DFT results

PBEsol on r²SCAN+rVV10 geometries gives anatase TiO2 with 2 Sn for Ti in 8 formula units (one quasi-random cell, stress-free, space group C2/m, the ideal anatase cell's axes a ≤ b) (remark: not checked against measurements) a ⟨Z*$_{aa}$⟩ of Ti of 6.16 e, a ⟨Z*$_{bb}$⟩ of Ti of 6.00 e, an average Born effective charge of Ti along the c axis of 5.31 e, a ⟨Z*$_{aa}$⟩ of Sn of 4.73 e, a ⟨Z*$_{bb}$⟩ of Sn of 4.82 e and an average Born effective charge of Sn along the c axis of 4.70 e.
PBEsol on r²SCAN+rVV10 geometries predicts that a superlattice built from repeated rutile TiO$_2$/GeO$_2$ (001) bilayers (3/1 periodicity in cation planes, stress-free lattice of Amm2 symmetry, a ≤ b taken along the ideal rutile axes) (remark: not checked against measurements) has a ⟨Z*$_{aa}$⟩ of Ti of 5.81 e, a ⟨Z*$_{bb}$⟩ of Ti of 5.81 e, an average Born effective charge of Ti along the c axis of 7.10 e, a ⟨Z*$_{aa}$⟩ of Ge of 4.78 e, a ⟨Z*$_{bb}$⟩ of Ge of 4.78 e and an average Born effective charge of Ge along the c axis of 5.35 e.
PBEsol on r²SCAN+rVV10 geometries gives (Dy, Ta) co-doped rutile TiO$_2$ with 1 Dy and 1 Ta on Ti sites in 8 formula units (lowest in energy of the arrangements tried, relaxed to σ$_{ij}$ = 0, Cm space group, indexed on the ideal rutile cell with a ≤ b) (remark: not checked against measurements) a ⟨Z*$_{aa}$⟩ of Ti of 5.70 e, a ⟨Z*$_{bb}$⟩ of Ti of 5.70 e, an average Born effective charge of Ti along the c axis of 6.85 e, a ⟨Z*$_{aa}$⟩ of Dy of 4.37 e, a ⟨Z*$_{bb}$⟩ of Dy of 4.37 e and an average Born effective charge of Dy along the c axis of 5.31 e.
PBEsol on r²SCAN+rVV10 geometries gives anatase TiO2 with 2 La for Ti and 1 O vacancy in 16 formula units (lowest arrangement found, stress-free, space group P1, the ideal anatase cell's axes a ≤ b) (remark: not checked against measurements; the anatase cell is partly reconstructed; functionals give different space groups) a ⟨Z*$_{aa}$⟩ of Ti of 6.21 e, a ⟨Z*$_{bb}$⟩ of Ti of 5.75 e, an average Born effective charge of Ti along the c axis of 5.31 e, a ⟨Z*$_{aa}$⟩ of La of 4.72 e, a ⟨Z*$_{bb}$⟩ of La of 4.36 e and an average Born effective charge of La along the c axis of 4.66 e.
PBEsol on r²SCAN+rVV10 geometries gives the anatase polymorph of TiO$_2$ ((001)-oriented film under +1% biaxial strain, space group I41/amd, axes of the ideal anatase cell with a ≤ b) (remark: not checked against measurements) a ⟨Z*$_{aa}$⟩ of Ti of 6.53 e, a ⟨Z*$_{bb}$⟩ of Ti of 6.53 e, an average Born effective charge of Ti along the c axis of 5.81 e, a ⟨Z*$_{aa}$⟩ of O of -3.27 e, a ⟨Z*$_{bb}$⟩ of O of -3.27 e and an average Born effective charge of O along the c axis of -2.91 e.
PBEsol on r²SCAN+rVV10 geometries gives perovskite BaTiO3 with 2 Zr for Ti in 8 formula units (one quasi-random cell, stress-free, space group Cm, pseudocubic axes a ≤ b ≤ c) (remark: not checked against measurements) a ⟨Z*$_{aa}$⟩ of Ti of 6.04 e, a ⟨Z*$_{bb}$⟩ of Ti of 6.04 e, an average Born effective charge of Ti along the c axis of 5.27 e, a ⟨Z*$_{aa}$⟩ of O of -2.99 e, a ⟨Z*$_{bb}$⟩ of O of -2.99 e and an average Born effective charge of O along the c axis of -2.78 e.
PBEsol on r²SCAN+rVV10 geometries gives anatase TiO$_2$:Hf (2 Hf_Ti per 8 f.u.) (one quasirandom arrangement, vanishing stress tensor, sp. gr. C2/m, ideal anatase crystal axes labeled so that a ≤ b) (remark: not checked against measurements; functionals give different space groups) a ⟨Z*$_{aa}$⟩ of Ti of 6.39 e, a ⟨Z*$_{bb}$⟩ of Ti of 6.21 e, an average Born effective charge of Ti along the c axis of 5.38 e, a ⟨Z*$_{aa}$⟩ of Hf of 5.79 e, a ⟨Z*$_{bb}$⟩ of Hf of 5.96 e and an average Born effective charge of Hf along the c axis of 5.60 e.
PBEsol on r²SCAN+rVV10 geometries gives a superlattice built from repeated rutile TiO$_2$/SiO$_2$ (110) bilayers (1 and 1 cation planes in turn, stress-free, space group Pmm2, the ideal rutile cell's axes a ≤ b) (remark: not checked against measurements) a ⟨Z*$_{aa}$⟩ of Ti of 5.26 e, a ⟨Z*$_{bb}$⟩ of Ti of 5.26 e, an average Born effective charge of Ti along the c axis of 7.21 e, a ⟨Z*$_{aa}$⟩ of Si of 4.50 e, a ⟨Z*$_{bb}$⟩ of Si of 4.50 e and an average Born effective charge of Si along the c axis of 4.20 e.
PBEsol on r²SCAN+rVV10 geometries gives anatase TiO2 with 1 Si for Ti in 8 formula units ((001) film at -2% biaxial strain, space group P-42m, the ideal anatase cell's axes a ≤ b) (remark: not checked against measurements; its symmetry isn't settled) a ⟨Z*$_{aa}$⟩ of Ti of 6.26 e, a ⟨Z*$_{bb}$⟩ of Ti of 6.26 e, an average Born effective charge of Ti along the c axis of 5.40 e, a ⟨Z*$_{aa}$⟩ of Si of 4.84 e, a ⟨Z*$_{bb}$⟩ of Si of 4.84 e and an average Born effective charge of Si along the c axis of 4.49 e.
PBEsol on r²SCAN+rVV10 geometries gives (Al, Ta) co-doped anatase TiO$_2$ (1 Al_Ti + 1 Ta_Ti in 8 f.u.) (lowest-energy config. found, stress = 0, SG P$\bar{4}$2m, ideal anatase axes, a ≤ b) (remark: not checked against measurements) a ⟨Z*$_{aa}$⟩ of Ti of 6.52 e, a ⟨Z*$_{bb}$⟩ of Ti of 6.52 e, an average Born effective charge of Ti along the c axis of 5.34 e, a ⟨Z*$_{aa}$⟩ of Al of 3.59 e, a ⟨Z*$_{bb}$⟩ of Al of 3.59 e and an average Born effective charge of Al along the c axis of 3.78 e.
PBEsol on r²SCAN+rVV10 geometries predicts that perovskite SrTiO$_3$ with 1 Ti replaced by Hf in a supercell of 4 formula units ((110)-oriented film under 0% biaxial strain, space group P1, pseudocubic setting with a ≤ b) (remark: not checked against measurements; for one orientation of the dopants) has a ⟨Z*$_{aa}$⟩ of Ti of 6.58 e, a ⟨Z*$_{bb}$⟩ of Ti of 6.58 e, an average Born effective charge of Ti along the c axis of 6.48 e, a ⟨Z*$_{aa}$⟩ of O of -3.02 e, a ⟨Z*$_{bb}$⟩ of O of -3.02 e and an average Born effective charge of O along the c axis of -3.02 e.
PBEsol on r²SCAN+rVV10 geometries gives TiO$_2$ (rutile, 16 f.u.) with Be-for-Ti substitution (×1) and interstitial Be (×1) (most favorable arrangement found, cell and ions relaxed, space group C2/m, axes referred to ideal rutile, a ≤ b) (remark: not checked against measurements; the rutile cell is partly reconstructed; the rutile cell can't hold a distortion that may lower it) a ⟨Z*$_{aa}$⟩ of Ti of 5.83 e, a ⟨Z*$_{bb}$⟩ of Ti of 6.20 e, an average Born effective charge of Ti along the c axis of 7.09 e, a ⟨Z*$_{aa}$⟩ of Be of 2.28 e, a ⟨Z*$_{bb}$⟩ of Be of 1.82 e and an average Born effective charge of Be along the c axis of 2.53 e.